{"formula": "SmTlK2I6", "sg": "R3", "xc": "r2SCAN+rVV10", "valence-band separation Ev1 − Ev2 [eV]": 0.34}
{"formula": "C14H12Cl2N2O", "sg": "P-1", "xc": "r2SCAN+rVV10", "valence-band separation Ev1 − Ev2 [eV]": 0.15}
{"formula": "boron nitride", "sg": "P63/mmc", "xc": "r2SCAN+rVV10", "valence-band separation Ev1 − Ev2 [eV]": 0.63}
{"formula": "CsInC2O6", "sg": "R-3", "xc": "r2SCAN", "valence-band separation Ev1 − Ev2 [eV]": 0.01}
{"formula": "KB21H18", "sg": "C2", "xc": "r2SCAN", "valence-band separation Ev1 − Ev2 [eV]": 0.00}
{"formula": "uranyl metavanadate", "sg": "Pnma", "xc": "r2SCAN", "valence-band separation Ev1 − Ev2 [eV]": 0.00}
{"formula": "K2SrCdP2", "sg": "Pmc21", "xc": "r2SCAN+rVV10", "valence-band separation Ev1 − Ev2 [eV]": 0.00}
{"formula": "Li2SiOS2", "sg": "Cmc21", "xc": "r2SCAN", "valence-band separation Ev1 − Ev2 [eV]": 0.44}
{"formula": "Zn3K2S4", "sg": "Ibam", "xc": "r2SCAN", "valence-band separation Ev1 − Ev2 [eV]": 0.00}
{"formula": "CaSrSeS", "sg": "R3m", "xc": "r2SCAN+rVV10", "valence-band separation Ev1 − Ev2 [eV]": 0.00}
{"formula": "BaSr3O4", "sg": "Cmmm", "xc": "r2SCAN", "valence-band separation Ev1 − Ev2 [eV]": 0.00}
{"formula": "BaAg2Hg2O4", "sg": "P4/nbm", "xc": "r2SCAN", "valence-band separation Ev1 − Ev2 [eV]": 0.30}
{"formula": "YLi2RbBr6", "sg": "R3", "xc": "r2SCAN+rVV10", "valence-band separation Ev1 − Ev2 [eV]": 0.00}
{"formula": "hexagonal yttria", "sg": "P-3m1", "xc": "r2SCAN", "valence-band separation Ev1 − Ev2 [eV]": 0.42}
{"formula": "In4GaBr5", "sg": "I4/m", "xc": "r2SCAN+rVV10", "valence-band separation Ev1 − Ev2 [eV]": 0.60}
{"formula": "VAgCaO4", "sg": "P21/m", "xc": "r2SCAN", "valence-band separation Ev1 − Ev2 [eV]": 0.00}
{"formula": "gamma-ammonium fluorosilicate", "xc": "r2SCAN+rVV10", "valence-band separation Ev1 − Ev2 [eV]": 0.00}
{"formula": "RaTeO3", "sg": "P21/m", "xc": "r2SCAN", "valence-band separation Ev1 − Ev2 [eV]": 0.00}
{"formula": "strontium bromate", "sg": "Cc", "xc": "r2SCAN", "valence-band separation Ev1 − Ev2 [eV]": 0.00}
{"formula": "SnSeS", "sg": "P63mc", "xc": "r2SCAN+rVV10", "valence-band separation Ev1 − Ev2 [eV]": 0.00}
{"formula": "FeP3", "sg": "P-1", "xc": "r2SCAN", "valence-band separation Ev1 − Ev2 [eV]": 0.11}
{"formula": "tychite (Na6Mg2C4O16S)", "xc": "r2SCAN", "valence-band separation Ev1 − Ev2 [eV]": 0.00}
{"formula": "K3SmHo2Te6", "sg": "C2/m", "xc": "r2SCAN+rVV10", "valence-band separation Ev1 − Ev2 [eV]": 0.00}
{"formula": "Li2KSb3S6", "sg": "C2/m", "xc": "r2SCAN", "valence-band separation Ev1 − Ev2 [eV]": 0.87}